Hf<sub>2</sub>MoSi<sub>2</sub> (101) surface (space group P4/mbm), t<sub>film</sub> = 11.4 Å; PBEsol; DOS within ~0.2 eV of E<sub>F</sub> 0.517 states/eV per atom
AgCu<sub>9</sub> (100) surface (space group C2/m), t<sub>film</sub> = 8.1 Å; r2SCAN+D4 (remark: doubtful); DOS within ~0.2 eV of E<sub>F</sub> 0.359 states/eV per atom
Nb4InC2P (space group P-6m2); HSE06; DOS within ~0.2 eV of E<sub>F</sub> 0.370 states/eV per atom
MoAl (100) surface (space group P4/nmm), t<sub>film</sub> = 6.4 Å; r2SCAN; DOS within ~0.2 eV of E<sub>F</sub> 0.827 states/eV per atom
YNbSn (space group P4/nmm); MS1; DOS within ~0.2 eV of E<sub>F</sub> 0.997 states/eV per atom
TaRh<sub>2</sub>Al, (110) slab, t ≈ 10 Å, outermost Al atoms replaced with In; r2SCAN (remark: doubtful); DOS within ~0.2 eV of E<sub>F</sub> 0.681 states/eV per atom
Mg<sub>2</sub>ScSn<sub>3</sub> (010) surface (space group Cmmm), t<sub>film</sub> = 14.3 Å; BEEF-vdW; DOS within ~0.2 eV of E<sub>F</sub> 0.505 states/eV per atom
HfNb<sub>2</sub>Sb (001) surface (space group Cmcm), t<sub>film</sub> = 5.3 Å; AM05; DOS within ~0.2 eV of E<sub>F</sub> 0.992 states/eV per atom
Sc5Sb4Te (space group I4/m); r2SCAN; DOS within ~0.2 eV of E<sub>F</sub> 0.265 states/eV per atom
MnAlSi (space group P4/nmm); HSE06; DOS within ~0.2 eV of E<sub>F</sub> 0.295 states/eV per atom; spin polarization near the Fermi level 26.68 %; largest atomic spin magnetic moment 2.818 Bohr magnetons
ZrNiGa (space group P-62m); vdW-DF2; DOS within ~0.2 eV of E<sub>F</sub> 0.440 states/eV per atom
Sr3Ca5 (space group R-3m), (11-20) surface, 10.0 Å film; PBEsol (remark: doubtful); DOS within ~0.2 eV of E<sub>F</sub> 1.598 states/eV per atom
GdAu<sub>2</sub>Si<sub>2</sub> (100) surface (space group I4/mmm), t<sub>film</sub> = 6.3 Å; HSE06; DOS within ~0.2 eV of E<sub>F</sub> 0.377 states/eV per atom; spin polarization near the Fermi level 5.13 %; largest atomic spin magnetic moment 7.256 Bohr magnetons
In<sub>3</sub>SbTe<sub>2</sub> (100) surface (space group Immm), t<sub>film</sub> = 8.6 Å; PBEsol; DOS within ~0.2 eV of E<sub>F</sub> 0.285 states/eV per atom
LaYIrGa, (010) slab, around 10 Å in thickness, indices relative to the ordered structure's axes, outermost Ga exchanged for Al; PBEsol; DOS within ~0.2 eV of E<sub>F</sub> 0.855 states/eV per atom
Hf<sub>2</sub>Nb<sub>2</sub>CN<sub>3</sub> (110) surface (space group P2/m), t<sub>film</sub> = 10.7 Å; r2SCAN; DOS within ~0.2 eV of E<sub>F</sub> 0.338 states/eV per atom
Pd<sub>5</sub>Zn<sub>4</sub>Al (101) surface (space group P4/mmm), t<sub>film</sub> = 9.0 Å; r2SCAN; DOS within ~0.2 eV of E<sub>F</sub> 0.405 states/eV per atom
Sc2MnFeCGe2 (space group Cm), (010) surface, 3.7 Å film; r2SCAN (remark: doubtful: this method may have relaxed the cell to another structure than the given one); DOS within ~0.2 eV of E<sub>F</sub> 0.334 states/eV per atom; spin polarization near the Fermi level 51.68 %; largest atomic spin magnetic moment 3.523 Bohr magnetons
FePt<sub>2</sub>Ga (100) surface (space group I4/mmm), t<sub>film</sub> = 7.8 Å; r2SCAN; DOS within ~0.2 eV of E<sub>F</sub> 0.582 states/eV per atom; largest atomic spin magnetic moment 3.409 Bohr magnetons
Hf<sub>4</sub>AlP (101) surface (space group P4/mcc), t<sub>film</sub> = 6.1 Å; HSE06; DOS within ~0.2 eV of E<sub>F</sub> 0.633 states/eV per atom
Pu<sub>2</sub>Pt<sub>2</sub>In (100) surface (space group P4/mbm), t<sub>film</sub> = 7.6 Å; optB86b-vdW (remark: not the ground state); DOS within ~0.2 eV of E<sub>F</sub> 3.098 states/eV per atom; spin polarization near the Fermi level 82.22 %; largest atomic spin magnetic moment 5.366 Bohr magnetons
ordered ZrIn<sub>0.5</sub>Al<sub>0.5</sub> (110) surface (space group P4/mmm), t<sub>film</sub> = 8.6 Å; LDA; DOS within ~0.2 eV of E<sub>F</sub> 0.885 states/eV per atom
ordered Ta<sub>0.1</sub>Nb<sub>0.9</sub> (110) surface (space group P4/mmm), t<sub>film</sub> = 6.9 Å; HSE12s (remark: doubtful); DOS within ~0.2 eV of E<sub>F</sub> 1.107 states/eV per atom
Mg<sub>2</sub>Hf<sub>2</sub>Pt<sub>3</sub> (space group R-3m); rev-vdW-DF2; DOS within ~0.2 eV of E<sub>F</sub> 0.433 states/eV per atom
Hf<sub>4</sub>CN<sub>3</sub> (110) surface (space group P4/mmm), t<sub>film</sub> = 4.5 Å; HSE12s (remark: doubtful); DOS within ~0.2 eV of E<sub>F</sub> 0.407 states/eV per atom
Hf<sub>2</sub>Zr<sub>2</sub>NbN<sub>5</sub> (110) surface (space group I4mm), t<sub>film</sub> = 6.7 Å; PBEsol; DOS within ~0.2 eV of E<sub>F</sub> 0.350 states/eV per atom
Mg<sub>2</sub>ScPd (110) surface (space group F-43m), t<sub>film</sub> = 4.7 Å; v2-sregTM; DOS within ~0.2 eV of E<sub>F</sub> 1.098 states/eV per atom
Ga-III (100) surface, t<sub>film</sub> = 11.2 Å; PBEsol (remark: doubtful); DOS within ~0.2 eV of E<sub>F</sub> 0.441 states/eV per atom
BaRuZnP (100) surface (space group P4/nmm), t<sub>film</sub> = 4.0 Å; r2SCAN; DOS within ~0.2 eV of E<sub>F</sub> 0.952 states/eV per atom
CoPt2Cu4 (space group Immm), (100) surface, 5.3 Å film; r2SCAN+rVV10; DOS within ~0.2 eV of E<sub>F</sub> 0.441 states/eV per atom; spin polarization near the Fermi level -21.92 %; largest atomic spin magnetic moment 2.261 Bohr magnetons
kotulskite (PdTe) (space group P63/mmc), (10-10) surface, 10.8 Å film; r2SCAN; DOS within ~0.2 eV of E<sub>F</sub> 0.456 states/eV per atom
Mg<sub>5</sub>Rh<sub>6</sub>Si (010) surface (space group Cmmm), t<sub>film</sub> = 19.3 Å; r2SCAN (remark: doubtful); DOS within ~0.2 eV of E<sub>F</sub> 0.438 states/eV per atom